LAK on r2SCAN geometries run on low-density amorphous InGaZnO4 (5.24 g/cm³), H atom (neighbours Zn at 1.74 Å (which has 3 O), In at 1.94 Å (3 O); nearest O at 3.05 and 3.08 Å) at an O vacancy holding one H (charge 0; as H on metal; the missing O was bonded to 2 In and 2 Zn; nearest metals In at 1.8 Å, In at 2.2 Å, Zn at 2.3 Å, Zn at 2.5 Å and Ga at 4.0 Å) (remark: not checked against measurements; a learned potential made the glass; this form is never the stable one in HSE06) finished: ¹H a_iso = 147 MHz, A_min(¹H) (hyperfine principal value of smallest magnitude) = 144 MHz, intermediate-magnitude principal value of the ¹H hyperfine tensor = 146 MHz, ¹H hyperfine interaction along the principal axis of strongest coupling = 151 MHz
r2SCAN meta-GGA run on non-crystalline Ga-Zn oxide of metal composition Ga:Zn = 5:1, H atom (neighbours Ga at 1.62 Å (which has 3 O), Ga at 1.95 Å (3 O); nearest O at 2.70 and 2.72 Å) at an O vacancy holding one H (charge 0; as H on metal; the missing O was bonded to 3 Ga; nearest metals Ga at 1.7 Å, Ga at 2.2 Å, Ga at 2.3 Å, Zn at 3.2 Å and Ga at 3.5 Å) (remark: not checked against measurements; a learned potential made the glass; this form is never the stable one in HSE06) finished: ¹H a_iso = 40.4 MHz, A_min(¹H) (hyperfine principal value of smallest magnitude) = 28.3 MHz, intermediate-magnitude principal value of the ¹H hyperfine tensor = 28.8 MHz, ¹H hyperfine interaction along the principal axis of strongest coupling = 64.1 MHz
r2SCAN meta-GGA run on non-crystalline Ga-Zn oxide of metal composition Ga:Zn = 2:1, H that isn't a hydroxyl's at interstitial H (charge 0; with a neutral H atom or a hole on O) (remark: a learned potential made the glass; such forms are almost never the stable ones; some sites aren't minima in HSE06) finished: mean value of the isotropic ¹H hyperfine parameter over 4 sites = 811 MHz, A_iso(¹H) (min. of 4 sites) = 437 MHz, A_iso(¹H) (maximum of 4 sites) = 968 MHz, 1σ scatter of the ¹H Fermi contact coupling over 4 sites = 251 MHz
r2SCAN meta-GGA run on non-crystalline In–Ga–Zn oxide with [In]:[Ga]:[Zn] = 1:4:1, H atom (neighbours Ga at 1.83 Å (which has 4 O); nearest O at 2.64 and 2.74 Å; H at 0.908 Å) at an O vacancy holding two H (charge +1; as H2; the missing O was bonded to 1 In and 2 Ga; nearest metals Ga at 2.1 Å, In at 2.5 Å, Ga at 2.6 Å, Ga at 2.9 Å and Ga at 3.4 Å) (remark: not checked against measurements; a learned potential made the glass; this form is never the stable one in HSE06) finished: ¹H a_iso = 122 MHz, A_min(¹H) (hyperfine principal value of smallest magnitude) = 101 MHz, intermediate-magnitude principal value of the ¹H hyperfine tensor = 103 MHz, ¹H hyperfine interaction along the principal axis of strongest coupling = 162 MHz